{"compound": "BMn", "space_group": "Cmcm, #63", "system": "substitutional Cu on the Mn site (Cu(Mn)), substitution level 1/12", "method": "TASK", "N(E) within ~0.4 eV of EF [states/eV per atom]": 0.334, "spin polarization around the Fermi energy [%]": -3.56, "total spin moment ms of the cell [Bohr magnetons]": 26.65, "largest on-site spin moment [Bohr magnetons]": 2.747}
{"compound": "Au₃CuMg₄(11-20) slab", "space_group": "R-3m, #166", "system": "4.6 Å thick layer", "method": "r²SCAN", "work function φ [eV]": 3.75}
{"compound": "Pd8Zn2As", "space_group": "Immm", "system": "neutral Zn-on-Pd antisite (next to 8 Pd and 4 Zn), 33-atom cell, from the pure elements", "method": "r2SCAN+SOC", "remark": "doubtful: it includes the strain energy of another functional's geometry", "defect formation energy [eV]": -0.73}
{"compound": "SiSbSe3", "space_group": "R-3", "system": "sheet, 1 layer", "method": "r2SCAN+D3(BJ)", "calculated min. direct gap [eV]": 1.843}
{"compound": "GeSc₂Se₄", "space_group": "I4₁/amd, #141", "system": "substitutional In on the Ge site (In(Ge)), substitution level 1/4", "method": "SevenNet-0 (machine-learned potential)", "energy of substitution [eV]": -0.85}
{"compound": "Sc4Ag2CuAl", "space_group": "R-3m", "system": "neutral Ag-on-Sc antisite (8-fold site), 32-atom cell", "method": "r²SCAN", "mean outward NN displacement Δr around the defect [angstrom]": -0.018, "maximum host-atom displacement [angstrom]": 0.223}
{"compound": "SnSi5", "space_group": "Cmc21", "system": "Ga substituting for Si (site 2 of 5), 1 in 30", "method": "r2SCAN+SOC", "energy of substitution [eV]": 0.08}
{"compound": "chalcopyrite AgAlS₂", "system": "substitutional In on the Ag site (In(Ag)), substitution level 1/8", "method": "r²SCAN", "a-axis lattice constant [angstrom]": 5.852, "unit-cell edge length c [angstrom]": 10.20, "mean dopant-site bond length (CN = 4) [angstrom]": 2.859, "relative change in mean atomic volume [%]": 2.775}
{"compound": "Ti3VTe8", "space_group": "R-3m", "system": "sheet, 2 layers", "method": "r²SCAN", "net magnetic moment μ [μB/atom]": 0.14}
{"compound": "HfSi₂Ta₂Ti", "space_group": "Fmm2, #42", "method": "optB88-vdW", "N(E) within ~0.4 eV of EF [states/eV per atom]": 0.555}
{"compound": "Ir₂MgRhY₃Zn₂", "space_group": "Amm2, #38", "system": "neutral vacancy on the Mg sublattice (V(Mg)), 36-site supercell, all Δμ = 0 relative to the elemental phases", "method": "PET-MAD-S 1.6 (machine-learned potential)", "defect formation energy [eV]": 1.68}
{"compound": "Cd₂RhYZn₂", "space_group": "Imm2, #44", "method": "PBEsol", "average nearest-neighbor distance around Cd (CN = 6) [angstrom]": 2.670}
{"compound": "SrRh4P3", "space_group": "P4/mmm", "system": "neutral Sr vacancy, 32-atom cell, from the pure elements", "method": "PBEsol", "defect formation energy [eV]": 3.18}
{"compound": "Cu₃Ge", "space_group": "P6₃/mmc, #194", "method": "vdW-DF2", "N(E) within ~0.2 eV of EF [states/eV per atom]": 0.270}
{"compound": "S₂Se₆TaW₃", "space_group": "P3m1, #156", "system": "substitutional N on the S site (N(S)) (site 2 of 2), substitution level 1/6", "method": "MACE-MPA-0 (machine-learned potential)", "remark": "doubtful: it includes the strain energy of another functional's geometry", "energy of substitution [eV]": 2.08}
{"compound": "cubic InN", "system": "substitutional Pt on the In site (Pt(In)), substitution level 1/27", "method": "r²SCAN", "a-axis lattice constant [angstrom]": 4.996}
{"compound": "Fe₂PSiY", "space_group": "I4mm, #107", "system": "substitutional Pt on the Fe site (Pt(Fe)), substitution level 1/10", "method": "LAK", "remark": "doubtful: it includes the strain energy of another functional's geometry", "energy of substitution [eV]": -1.74}
{"compound": "Ga₃Hf₂W", "space_group": "R-3m, #166", "method": "LDA", "remark": "doubtful: it includes the strain energy of another functional's geometry", "formation energy from the elements [eV/atom]": -0.34}
{"compound": "GeS₂Se₂Sn", "space_group": "Cm, #8", "system": "two-dimensional crystal, 1 monolayer", "method": "rev-vdW-DF2", "remark": "doubtful", "electron affinity (EA) [eV]": 5.61}
{"compound": "Ir₈Nb", "space_group": "I4/mmm, #139", "method": "LDA", "remark": "doubtful: it includes the strain energy of another functional's geometry", "formation energy from the elements [eV/atom]": -0.23}
{"compound": "La6SnP2Se3", "space_group": "P-1", "system": "neutral P vacancy, 36-atom cell", "method": "r²SCAN", "N(E) within ~0.4 eV of EF [states/eV per atom]": 0.426}
{"compound": "Ba₃NaO₉Ru₂", "space_group": "P-3m1, #164", "system": "substitutional Cs on the Ba site (Cs(Ba)) (site 1 of 2), substitution level 1/6", "method": "HSE06", "energy of substitution [eV]": 4.90}
{"compound": "AuCuNi₂Te₈", "space_group": "C2/m, #12", "method": "LDA", "remark": "doubtful: it includes the strain energy of another functional's geometry", "mixing energy relative to NiAuTe₄ and NiCuTe₄ in the P2/m structure [meV per atom]": -2.794}
{"compound": "Al₆AsP₅", "space_group": "R3, #146", "method": "PET-MAD-S 1.6+D3(BJ) (machine-learned potential)", "formation energy from the elements [eV/atom]": -0.69}
{"compound": "Bi₄InSe₇", "space_group": "P-3m1, #164", "method": "r2SCAN+D3(BJ)", "a-axis lattice constant [angstrom]": 4.148, "unit-cell edge length c [angstrom]": 22.82}
{"compound": "Al₂Se₄Zn(101) slab", "space_group": "I-42m, #121", "system": "14.6 Å thick layer", "method": "LDA", "electron affinity (EA) [eV]": 4.31}
{"compound": "Ga₄NiSc", "space_group": "P2₁/m, #11", "method": "r2SCAN+rVV10+SOC", "N(E) within ~0.4 eV of EF [states/eV per atom]": 0.275}
{"compound": "MgAu2Bi", "space_group": "P4/mmm", "system": "(110) surface, 12.1 Å film", "method": "r²SCAN", "specific surface energy [J m-2]": 0.59}
{"compound": "FrHgLiSe₂(100) slab", "space_group": "I-4m2, #119", "system": "4.4 Å thick layer", "method": "HSE06", "calculated min. direct gap [eV]": 2.521}
{"compound": "AlCrPt₂", "space_group": "P4/mmm, #123", "system": "neutral Al-on-Cr antisite (Al(Cr)), 32-site supercell, all Δμ = 0 relative to the elemental phases", "method": "r2SCAN+rVV10", "defect formation energy [eV]": -1.39}
{"compound": "PbS₂SeSn₂(110) slab", "space_group": "Cmc2₁, #36", "system": "17.0 Å thick layer", "method": "r²SCAN", "remark": "doubtful: the cells may differ in a second way, such as a distortion that only some of them made, so their differences needn't come from the stated change", "specific surface energy [J m-2]": 0.02}
{"compound": "HgB2C8N8", "space_group": "P-3m1", "system": "sheet, 2 layers", "method": "HSE06+D3", "cleaving energy [J m-2]": 0.33}